[B2GP-PLYP-D3(BJ)//ωB97X-D3(BJ)] the gas-phase dissociative electron attachment e⁻ + Si(NHMe) → Si⁻ + NHMe (remark: not checked against measurements): thermochemical reaction threshold ΔE(0 K) = 2.90 eV
[r2SCAN-D4//ωB97X-D3(BJ)] dissociative electron ionisation of an isolated SbFCl2 molecule into SbCl2⁺, atomic fluorine and 2 outgoing electrons (remark: not checked against measurements): thermochemical reaction threshold ΔE(0 K) = 12.97 eV